Computed values

Crystal & Symmetry & Case & Functional & Remark & Result \\
\hline
CoMoV$_{3}$Ti$_{3}$ & R$\bar{3}$, #148 & - & r2SCAN & - & computed bandgap energy 0.00 eV \\
Zn$_{3}$Be$_{2}$SSe$_{4}$ & I$\bar{4}$m2, #119 & - & PET-MAD-S 1.6 (machine-learned potential) & - & formation energy per atom -0.91 eV/atom \\
PtCePO & P4/nmm, #129 & at 16 GPa & r2SCAN & - & unit-cell edge length a 3.819 Å; cell length c 7.993 Å; density 10.89 g/cm^3; mean NN distance 2.357 Å; shortest P–neighbor distance in the first coordination shell 2.429 Å; longest P bond length in the first coordination shell 2.429 Å \\
Al3AsSb2 & Cm & - & PBEsol & - & atomic volume 21.4 Å³/atom \\
Hg$_{5}$Zn$_{3}$S$_{8}$ & Pm, #6 & on the lattice of Zn3Cd5S8 & r2SCAN & - & CBM effective mass 0.09 mₑ \\
K$_{4}$LiCuAsBi & Cm, #8 & - & PET-OMAD-S (machine-learned potential) & - & bulk modulus K 16 GPa \\
1T-nickel ditelluride & P$\bar{3}$m1, #164 & - & LDA & doubtful: it includes the strain energy of another functional's geometry & total energy with respect to the R$\bar{3}$m structure -70.45 meV/atom \\
VCsCl$_{6}$ & F$\bar{4}$3m, #216 & - & HISS & - & transverse acoustic velocity v$_{T}$ in polycrystalline form 0.774 km/s; elastic-constant Debye temperature T$_{D}$ 79.72 K \\
ULi$_{4}$O$_{5}$ & I4/m, #87 & +2.25% biaxial strain in the (001) plane & r2SCAN & - & strain energy per atom 4.501 meV/atom; direction-averaged in-plane stress σ$_{ip}$ (positive for tension) 3.009 GPa \\
CdCu$_{4}$Sc & F$\bar{4}$3m, #216 & - & HSE06 & - & computed bandgap energy 0.00 eV \\
ZrCdSi$_{2}$O$_{7}$ & C2, #5 & -3% uniaxial strain along [100] & evGW@r²SCAN & - & computed bandgap energy 6.85 eV \\
ordered Hg0.5Zn0.5Se0.125S0.125Te0.75 & P1 & (001) in-plane biaxial strain of +1.2% & Stillinger-Weber (force field) & - & atomic volume 29.5 Å³/atom \\